First-principles data

PbSc3Te6 (space group R-3, #148) (spin-orbit: if heavy) was studied in the Boltzmann equation for a metal (r²SCAN, scaled by Ziman's formula, with PBEsol's spin-orbit correction), where its Ziman resistivity ρ_e-ph at T = 77 K (r²SCAN plus SOC correction, if any) equals 12.40 μΩ cm.
In2SbTe (space group R-3m, #166) (spin-orbit: if heavy) was studied in the Boltzmann equation for a metal (r²SCAN, scaled by Ziman's formula, with PBEsol's spin-orbit correction), where its Ziman resistivity ρ_e-ph at T = 77 K (r²SCAN plus SOC correction, if any) equals 2.99 μΩ cm.
PtCu3 (space group Pm-3m) (spin-orbit: if heavy) was studied in the Boltzmann equation for a metal (r²SCAN, scaled by Ziman's formula, with PBEsol's spin-orbit correction), where its Ziman resistivity ρ_e-ph at T = 77 K (r²SCAN plus SOC correction, if any) equals 0.68 μΩ cm.
CaIrSi (space group P4/nmm, #129) (spin-orbit: if heavy) was studied in the Boltzmann equation for a metal (r²SCAN, scaled by Ziman's formula, with PBEsol's spin-orbit correction), where its Ziman resistivity ρ_e-ph at T = 77 K (r²SCAN plus SOC correction, if any) equals 3.61 μΩ cm.
Within the Boltzmann equation for a metal (r²SCAN, scaled by Ziman's formula, with PBEsol's spin-orbit correction), Sc3Hf2TaB12 (space group P6/mmm, #191) (spin-orbit: if heavy) is found to have a Ziman resistivity ρ_e-ph at T = 77 K (r²SCAN plus SOC correction, if any) of 0.48 μΩ cm.
Within the Boltzmann equation for a metal (r²SCAN, scaled by Ziman's formula, with PBEsol's spin-orbit correction), Y4Sb3Te5 (space group P-4m2, #115) (spin-orbit: if heavy) is found to have a Ziman resistivity ρ_e-ph at T = 77 K (r²SCAN plus SOC correction, if any) of 4.83 μΩ cm.
Within the Boltzmann equation for a metal (r²SCAN, scaled by Ziman's formula, with PBEsol's spin-orbit correction), Mg2PtAg (space group Fm-3m, #225) (spin-orbit: if heavy) is found to have a Ziman resistivity ρ_e-ph at T = 77 K (r²SCAN plus SOC correction, if any) of 1.07 μΩ cm.
Ir3Zn2Al (space group P-3m1, #164) (spin-orbit: if heavy) was studied in the Boltzmann equation for a metal (r²SCAN, scaled by Ziman's formula, with PBEsol's spin-orbit correction), where its Ziman resistivity ρ_e-ph at T = 77 K (r²SCAN plus SOC correction, if any) equals 1.10 μΩ cm.
Within the Boltzmann equation for a metal (r²SCAN, scaled by Ziman's formula, with PBEsol's spin-orbit correction), HfTi4InGaC3 (space group R3m, #160) (spin-orbit: if heavy) is found to have a Ziman resistivity ρ_e-ph at T = 77 K (r²SCAN plus SOC correction, if any) of 1.88 μΩ cm.
Li3Pt4Ge (space group Im-3m) (spin-orbit: if heavy) was studied in the Boltzmann equation for a metal (r²SCAN, scaled by Ziman's formula, with PBEsol's spin-orbit correction), where its Ziman resistivity ρ_e-ph at T = 77 K (r²SCAN plus SOC correction, if any) equals 1.18 μΩ cm.
ordered Hf0.75Zr0.25C (space group Pm-3m, #221) (spin-orbit: if heavy) was studied in the Boltzmann equation for a metal (r²SCAN, scaled by Ziman's formula, with PBEsol's spin-orbit correction), where its Ziman resistivity ρ_e-ph at T = 77 K (r²SCAN plus SOC correction, if any) equals 1.14 μΩ cm.
W3Si2 (space group I4/mmm) (spin-orbit: if heavy) was studied in the Boltzmann equation for a metal (r²SCAN, scaled by Ziman's formula, with PBEsol's spin-orbit correction), where its Ziman resistivity ρ_e-ph at T = 77 K (r²SCAN plus SOC correction, if any) equals 6.12 μΩ cm.